Computed values

We ran r2SCAN on chalcopyrite magnesium silicon nitride and found that its cell volume per atom is 10.5 Å^3/atom.